Simulation summary

1. FeSb2O6 (space group P42/mnm), (112) surface: r²SCAN surface formation energy 0.9 J m⁻²